Simulation summary

formula & system & method & min. Wiberg BO for Co–O(carboxyl) & maximum Co–O(carboxyl) Wiberg bond index (WBI) & minimum Co–water Wiberg bond order & Co–H₂O Wiberg bond order (highest value) \\
\hline
monocation [Co(C$_{2}$H$_{3}$O$_{2}$)$_{2}$(H$_{2}$O)$_{4}$]⁺ in water solution & octahedral, singlet, ligand bound by 2 carboxyl O; ligand, in any protonation state: acetate & ωB97M-V/SMD//B3LYP-D4 with no outer waters & 0.41 & 0.44 & 0.29 & 0.39 \\